r2SCAN gives the orthorhombic IrO3Sr (100) surface a r²SCAN ΔE_ads(H) of -1.12 eV, a r2SCAN Ead(CH3) of 0.11 eV and a difference in adsorption energy (H minus CH3) at the r2SCAN level of -1.23 eV.
r2SCAN gives the Au17La2 (10-11) surface in R-3m a r²SCAN ΔE_ads(H) of 0.035 eV, a r2SCAN Ead(CO) of -0.65 eV and a difference in adsorption energy (H minus CO) at the r2SCAN level of 0.68 eV.
r2SCAN predicts that the C3HfNb2 (10-12) surface in P-3m1 has a r²SCAN ΔE_ads(H) of 0.003 eV.
r2SCAN gives the Au2CdTh2 (201) surface in P4/mbm (slab: large) a r²SCAN ΔE_ads(H) of -0.81 eV, a r2SCAN Ead(CO) of -2.03 eV and a difference in adsorption energy (H minus CO) at the r2SCAN level of 1.22 eV.
r2SCAN predicts that the Mn11Pd21 (111) surface in P4/mmm has a r²SCAN ΔE_ads(H) of -0.56 eV, a r²SCAN ΔE_ads(O) of -0.30 eV and a r2SCAN-calculated ΔΔE_ads(H − O) of -0.26 eV.
r2SCAN gives the Co5Ir2 (31-1) surface in C2/m a r²SCAN ΔE_ads(H) of -0.654 eV.
r2SCAN gives the B2 HfRh (110) surface a r²SCAN ΔE_ads(H) of -0.65 eV, a r²SCAN ΔE_ads(S) of -3.206 eV and a r2SCAN-calculated ΔΔE_ads(H − S) of 2.56 eV.
r2SCAN predicts that the 1T-S2Ta (0001) surface has a r²SCAN ΔE_ads(H) of 0.95 eV.
r2SCAN gives the GaNi2Y2 (001) surface in Immm a r²SCAN ΔE_ads(H) of -0.58 eV, a r²SCAN ΔE_ads(N) of -1.72 eV and a r2SCAN-calculated ΔΔE_ads(H − N) of 1.13 eV.
r2SCAN predicts that the Ga6Y (201) surface in P4/nbm has a r²SCAN ΔE_ads(H) of -0.12 eV, a r²SCAN ΔE_ads(S) of -1.42 eV and a r2SCAN-calculated ΔΔE_ads(H − S) of 1.29 eV.
r2SCAN predicts that the (001) surface of Pd5CdSe in P4/mmm has a r²SCAN ΔE_ads(H) of -0.81 eV, a r2SCAN Ead(CO) of -1.886 eV and a difference in adsorption energy (H minus CO) at the r2SCAN level of 1.08 eV.
r2SCAN predicts that Pd6S in P-31c has a r²SCAN ΔE_ads(H) of -0.78 eV and a difference in adsorption energy (H minus CO) at the r2SCAN level of 1.47 eV.
r2SCAN gives the Cu2SnZr (11-20) surface in P6_3/mmc a r²SCAN ΔE_ads(H) of -0.739 eV.
r2SCAN gives the Ni3PdSi4 (012) surface in P2_1/m a r²SCAN ΔE_ads(H) of -0.65 eV, a r²SCAN ΔE_ads(S) of -1.205 eV and a r2SCAN-calculated ΔΔE_ads(H − S) of 0.55 eV.
r2SCAN predicts that the (10-1) surface of Pb3Mo15Se19 in P21/m has a r²SCAN ΔE_ads(H) of 0.18 eV.
r2SCAN predicts that the (111) surface of Co6Sn2B in Fm-3m has a r²SCAN ΔE_ads(H) of -0.835 eV, a r2SCAN Ead(CO) of -2.00 eV and a difference in adsorption energy (H minus CO) at the r2SCAN level of 1.16 eV.
r2SCAN predicts that the B6Ni21Sn2 (111) surface in Fm-3m (slab: large) has a r²SCAN ΔE_ads(H) of -0.78 eV, a r2SCAN Ead(OH) of -0.73 eV and a difference in adsorption energy (H minus OH) at the r2SCAN level of -0.05 eV.
r2SCAN gives the (10-10) surface of Zr5Ga4 in P63/mcm a r²SCAN ΔE_ads(H) of -1.26 eV.
r2SCAN predicts that the CuNb6Pt (100) surface in Pm-3 (slab: large) has a r²SCAN ΔE_ads(H) of -0.95 eV.
r2SCAN predicts that the Ge3PtSr (100) surface in I4mm (slab: large) has a r²SCAN ΔE_ads(H) of -0.156 eV, a r2SCAN Ead(CO) of -0.99 eV and a difference in adsorption energy (H minus CO) at the r2SCAN level of 0.83 eV.
r2SCAN predicts that the CoNb4S8 (0001) surface in P6_3/mmc has a r²SCAN ΔE_ads(H) of 0.07 eV, a r2SCAN Ead(OH) of -0.329 eV and a difference in adsorption energy (H minus OH) at the r2SCAN level of 0.40 eV.
r2SCAN gives the (110) surface of Hf2MoTl in Fm-3m (slab: large) a r²SCAN ΔE_ads(H) of -1.16 eV, a r²SCAN ΔE_ads(N) of -2.69 eV and a r2SCAN-calculated ΔΔE_ads(H − N) of 1.54 eV.
r2SCAN predicts that the SbTm3 (110) surface in P4_2/n has a r²SCAN ΔE_ads(H) of -1.24 eV.
r2SCAN gives the C2TaTi (10-14) surface in R-3m a r²SCAN ΔE_ads(H) of 0.13 eV, a r²SCAN ΔE_ads(N) of 0.23 eV and a r2SCAN-calculated ΔΔE_ads(H − N) of -0.099 eV.